Computed values

[DFT (PBEsol)] Cu in Fm-3m, solute Ge on the (100) surface, unreconstructed, with the step along [011], on the vicinal (9 -1 1) surface with terraces 11.4 Å wide, one Ge per 7.6 Å of step, with Ge in place of a step-edge Cu atom: vertical position with respect to the bulk-terminated step edge (positive upward) = 0.00 Å, Δx from the unrelaxed step edge (+x towards the lower terrace) = 0.00 Å, closest Ge-Cu contact = 2.50 Å